Computed values

NiVTe2 (P-3m1), wavelength: 1550, thickness: 10
functional: r2SCAN+rVV10, from the optical spectrum
ħω_p (Drude): 1.30 eV

PuIn5 (Cmmm)
functional: r2SCAN, from the optical spectrum
ħω_p (Drude): 3.32 eV

HfZr4C4 (C2/m)
functional: r2SCAN, from the optical spectrum
ħω_p (Drude): 3.42 eV

LaSnO (P4/nmm)
functional: r2SCAN, from the optical spectrum
ħω_p (Drude): 4.43 eV

L12 CrPt3
functional: r2SCAN+rVV10, from the optical spectrum
ħω_p (Drude): 6.38 eV

Mn2Pt5Zn (P4/mmm)
functional: r2SCAN, from the optical spectrum
ħω_p (Drude): 5.12 eV

NaCl-type DySb
functional: r2SCAN, from the optical spectrum
ħω_p (Drude): 2.35 eV

HfNi2B2 (I4/mmm)
functional: r2SCAN, from the optical spectrum
ħω_p (Drude): 4.95 eV

Mn2Fe3Al4 (P-3m1)
functional: r2SCAN, from the optical spectrum
ħω_p (Drude): 5.31 eV

Ag2TeS2 (C2/m)
functional: r2SCAN+rVV10, from the optical spectrum
ħω_p (Drude): 2.65 eV

Y2ZrN3 (P-3m1)
functional: r2SCAN, from the optical spectrum
ħω_p (Drude): 4.71 eV

Pb3Sb8 (R-3m)
functional: r2SCAN+rVV10, from the optical spectrum
ħω_p (Drude): 2.21 eV